Calculated properties

* near-interfacial V_O defect with one N atom added, a-HfO$_{2}$ on a-InGaZn$_{4}$O$_{7}$, a-InGaZn$_{4}$O$_{7}$ side of interface 1, d = 1.8 Å: HISS (remark: one site in one model; includes a wider rearrangement of the stack; the same calculation in HSE06 missed its lab check) transition level above valence band of amorphous InGaZn4O7 (+4/+3) 2.16 eV